AuAgS<sub>4</sub> (space group #13)
functional: HSE06 hybrid DFT
threshold energy for strong absorption (10 per micrometer): 1.823 eV
589 nm reflectivity: 38.33 %
index of refraction at 589 nm: 3.720
imaginary part of the refractive index at 589 nm: 1.361
index of refraction at 193 nm: 2.236
imaginary part of the refractive index at 193 nm: 1.331

LiCaSb (space group #62)
functional: HSE06 hybrid DFT
threshold energy for strong absorption (10 per micrometer): 2.305 eV
589 nm reflectivity: 36.19 %
index of refraction at 589 nm: 4.009
imaginary part of the refractive index at 589 nm: 0.207
index of refraction at 193 nm: 1.100
imaginary part of the refractive index at 193 nm: 2.132

Li<sub>10</sub>CuAgO<sub>8</sub> (space group #12)
functional: r2SCAN meta-GGA
threshold energy for strong absorption (10 per micrometer): 2.105 eV
589 nm reflectivity: 23.21 %
index of refraction at 589 nm: 2.770
imaginary part of the refractive index at 589 nm: 0.467
index of refraction at 193 nm: 1.501
imaginary part of the refractive index at 193 nm: 0.794

Mg<sub>4</sub>ZnSTeSe<sub>3</sub> (space group #1)
functional: HSE06 hybrid DFT
threshold energy for strong absorption (10 per micrometer): 4.562 eV
589 nm reflectivity: 14.70 %
index of refraction at 589 nm: 2.244
imaginary part of the refractive index at 589 nm: 0.000
index of refraction at 193 nm: 2.610
imaginary part of the refractive index at 193 nm: 1.923

scandium orthoniobate (space group #88)
functional: HSE06 hybrid DFT
threshold energy for strong absorption (10 per micrometer): 5.358 eV
589 nm reflectivity: 14.79 %
index of refraction at 589 nm: 2.250
imaginary part of the refractive index at 589 nm: 0.000
index of refraction at 193 nm: 2.822
imaginary part of the refractive index at 193 nm: 0.990

BaAlGaB2O7 (space group R3)
functional: HSE06 hybrid DFT
threshold energy for strong absorption (10 per micrometer): 7.902 eV
589 nm reflectivity: 4.658 %
index of refraction at 589 nm: 1.550
imaginary part of the refractive index at 589 nm: 0.000
index of refraction at 193 nm: 1.742
imaginary part of the refractive index at 193 nm: 0.030

ZnCd4S5 (space group I-4)
functional: DFT (PBEsol)
threshold energy for strong absorption (10 per micrometer): 2.825 eV
589 nm reflectivity: 21.55 %
index of refraction at 589 nm: 2.699
imaginary part of the refractive index at 589 nm: 0.281
index of refraction at 193 nm: 2.043
imaginary part of the refractive index at 193 nm: 1.834

Ag<sub>2</sub>B<sub>2</sub>SSe<sub>3</sub> (space group #1)
functional: evGW0@PBEsol
threshold energy for strong absorption (10 per micrometer): 3.287 eV
589 nm reflectivity: 24.64 %
index of refraction at 589 nm: 2.971
imaginary part of the refractive index at 589 nm: 0.000
index of refraction at 193 nm: 2.174
imaginary part of the refractive index at 193 nm: 1.964

PbCaZnS3 (space group Cmcm)
functional: r2SCAN meta-GGA
threshold energy for strong absorption (10 per micrometer): 3.181 eV
589 nm reflectivity: 23.10 %
index of refraction at 589 nm: 2.851
imaginary part of the refractive index at 589 nm: 0.000
index of refraction at 193 nm: 1.341
imaginary part of the refractive index at 193 nm: 1.921

benitoite-type BaSi<sub>4</sub>O<sub>9</sub>
functional: DFT (PBEsol)
threshold energy for strong absorption (10 per micrometer): 6.968 eV
589 nm reflectivity: 7.499 %
index of refraction at 589 nm: 1.754
imaginary part of the refractive index at 589 nm: 0.000
index of refraction at 193 nm: 2.078
imaginary part of the refractive index at 193 nm: 0.079

Sb<sub>4</sub>SiSe<sub>7</sub>S (space group #160)
functional: HSE06 hybrid DFT
threshold energy for strong absorption (10 per micrometer): 2.075 eV
589 nm reflectivity: 35.94 %
index of refraction at 589 nm: 3.926
imaginary part of the refractive index at 589 nm: 0.502
index of refraction at 193 nm: 1.508
imaginary part of the refractive index at 193 nm: 2.218

LiAg<sub>3</sub>Cl<sub>4</sub> (space group #121)
functional: r2SCAN0
threshold energy for strong absorption (10 per micrometer): 6.347 eV
589 nm reflectivity: 6.984 %
index of refraction at 589 nm: 1.718
imaginary part of the refractive index at 589 nm: 0.000
index of refraction at 193 nm: 1.940
imaginary part of the refractive index at 193 nm: 0.163

Ca<sub>4</sub>H<sub>7</sub>F (space group #215)
functional: DFT (PBEsol)
threshold energy for strong absorption (10 per micrometer): 3.628 eV
589 nm reflectivity: 12.37 %
index of refraction at 589 nm: 2.081
imaginary part of the refractive index at 589 nm: 0.085
index of refraction at 193 nm: 1.864
imaginary part of the refractive index at 193 nm: 0.844

cubic dimagnesium silicide
functional: DFT (PBEsol)
threshold energy for strong absorption (10 per micrometer): 1.940 eV
589 nm reflectivity: 56.95 %
index of refraction at 589 nm: 6.914
imaginary part of the refractive index at 589 nm: 1.269
imaginary part of the refractive index at 193 nm: 2.043
measured: refractive index 3.65

β-beryllium monoxide
functional: B3PW91
threshold energy for strong absorption (10 per micrometer): 10.08 eV
589 nm reflectivity: 5.571 %
index of refraction at 589 nm: 1.618
imaginary part of the refractive index at 589 nm: 0.000
index of refraction at 193 nm: 1.706
imaginary part of the refractive index at 193 nm: 0.000
measured: BeO (P63mc): refractive index 1.718 (powder, fired at 1700 C)

Bi<sub>4</sub>SnSiO<sub>10</sub> (space group #8)
functional: evGW@r2SCAN
threshold energy for strong absorption (10 per micrometer): 4.852 eV
589 nm reflectivity: 12.96 %
index of refraction at 589 nm: 2.125
imaginary part of the refractive index at 589 nm: 0.000
index of refraction at 193 nm: 2.671
imaginary part of the refractive index at 193 nm: 1.253

CdHgZn<sub>3</sub>Se<sub>5</sub> (space group #8)
functional: HSE06 hybrid DFT
threshold energy for strong absorption (10 per micrometer): 2.646 eV
589 nm reflectivity: 25.57 %
index of refraction at 589 nm: 3.014
index of refraction at 193 nm: 2.752
imaginary part of the refractive index at 193 nm: 2.381

Mg<sub>8</sub>Sn<sub>2</sub>Se<sub>5</sub>STe<sub>4</sub> (space group #6)
functional: HSE03
threshold energy for strong absorption (10 per micrometer): 2.188 eV
589 nm reflectivity: 35.51 %
index of refraction at 589 nm: 3.928
imaginary part of the refractive index at 589 nm: 0.281
index of refraction at 193 nm: 2.002
imaginary part of the refractive index at 193 nm: 2.165

VS2H (space group R3m)
functional: HSE06+D3(BJ)
threshold energy for strong absorption (10 per micrometer): 2.792 eV
589 nm reflectivity: 35.61 %
index of refraction at 589 nm: 3.959
imaginary part of the refractive index at 589 nm: 0.000
index of refraction at 193 nm: 1.779
imaginary part of the refractive index at 193 nm: 2.498

Li<sub>5</sub>AgO<sub>4</sub> (space group #12)
functional: HSE06 hybrid DFT
threshold energy for strong absorption (10 per micrometer): 3.539 eV
589 nm reflectivity: 11.68 %
index of refraction at 589 nm: 2.038
imaginary part of the refractive index at 589 nm: 0.000
index of refraction at 193 nm: 1.329
imaginary part of the refractive index at 193 nm: 0.536

Cd2TaNbO7 (space group Cm)
functional: HSE06 hybrid DFT
threshold energy for strong absorption (10 per micrometer): 5.029 eV
589 nm reflectivity: 10.43 %
index of refraction at 589 nm: 1.954
imaginary part of the refractive index at 589 nm: 0.000
index of refraction at 193 nm: 2.263
imaginary part of the refractive index at 193 nm: 0.695

wurtz-stannite Ag<sub>2</sub>CdGeS<sub>4</sub>
functional: HSE06 hybrid DFT
threshold energy for strong absorption (10 per micrometer): 3.283 eV
589 nm reflectivity: 20.68 %
index of refraction at 589 nm: 2.666
imaginary part of the refractive index at 589 nm: 0.076
index of refraction at 193 nm: 2.349
imaginary part of the refractive index at 193 nm: 1.372

K<sub>3</sub>AgH<sub>4</sub> (space group #44)
functional: HSE06 hybrid DFT
threshold energy for strong absorption (10 per micrometer): 3.618 eV
589 nm reflectivity: 9.554 %
index of refraction at 589 nm: 1.895
imaginary part of the refractive index at 589 nm: 0.000
index of refraction at 193 nm: 1.294
imaginary part of the refractive index at 193 nm: 0.850

MgGaAlS3Se (space group Cm)
functional: MVS
threshold energy for strong absorption (10 per micrometer): 4.348 eV
589 nm reflectivity: 14.88 %
index of refraction at 589 nm: 2.256
imaginary part of the refractive index at 589 nm: 0.000
index of refraction at 193 nm: 2.778
imaginary part of the refractive index at 193 nm: 1.293

Ag3ScAl2O6 (space group C2/m)
functional: r2SCAN+rVV10
threshold energy for strong absorption (10 per micrometer): 3.237 eV
589 nm reflectivity: 18.49 %
index of refraction at 589 nm: 2.509
imaginary part of the refractive index at 589 nm: 0.002
index of refraction at 193 nm: 1.152
imaginary part of the refractive index at 193 nm: 1.022

AgAlSnSe4 (space group Imma)
functional: Hartree-Fock
threshold energy for strong absorption (10 per micrometer): 6.625 eV
589 nm reflectivity: 13.77 %
index of refraction at 589 nm: 2.180
imaginary part of the refractive index at 589 nm: 0.000
index of refraction at 193 nm: 2.757
imaginary part of the refractive index at 193 nm: 0.002

VSe<sub>2</sub>H (space group #160)
functional: r2SCAN+rVV10
threshold energy for strong absorption (10 per micrometer): 1.889 eV
589 nm reflectivity: 50.17 %
index of refraction at 589 nm: 5.476
imaginary part of the refractive index at 589 nm: 1.420
index of refraction at 193 nm: 1.132
imaginary part of the refractive index at 193 nm: 1.746

VGe<sub>3</sub>O<sub>8</sub> (space group #71)
functional: DFT (PBEsol)
threshold energy for strong absorption (10 per micrometer): 2.517 eV
589 nm reflectivity: 21.74 %
index of refraction at 589 nm: 2.746
imaginary part of the refractive index at 589 nm: 0.043
index of refraction at 193 nm: 2.312
imaginary part of the refractive index at 193 nm: 1.018

MgTeO<sub>4</sub> (space group #216)
functional: SCAN0
threshold energy for strong absorption (10 per micrometer): 6.810 eV
589 nm reflectivity: 2.602 %
index of refraction at 589 nm: 1.385
imaginary part of the refractive index at 589 nm: 0.000
index of refraction at 193 nm: 1.634
imaginary part of the refractive index at 193 nm: 0.015

K2H2SSe (space group P-1)
functional: PBE0
threshold energy for strong absorption (10 per micrometer): 5.686 eV
589 nm reflectivity: 6.899 %
index of refraction at 589 nm: 1.712
imaginary part of the refractive index at 589 nm: 0.000
index of refraction at 193 nm: 2.074
imaginary part of the refractive index at 193 nm: 0.812

In<sub>3</sub>WO<sub>3</sub>F<sub>3</sub> (space group #146)
functional: r2SCAN meta-GGA
threshold energy for strong absorption (10 per micrometer): 2.378 eV
589 nm reflectivity: 25.66 %
index of refraction at 589 nm: 3.054
imaginary part of the refractive index at 589 nm: 0.009
index of refraction at 193 nm: 1.852
imaginary part of the refractive index at 193 nm: 0.943

GaIn<sub>2</sub>N<sub>3</sub> (space group #9)
functional: r2SCAN meta-GGA
threshold energy for strong absorption (10 per micrometer): 2.263 eV
589 nm reflectivity: 20.26 %
index of refraction at 589 nm: 2.553
imaginary part of the refractive index at 589 nm: 0.427
index of refraction at 193 nm: 2.284
imaginary part of the refractive index at 193 nm: 1.268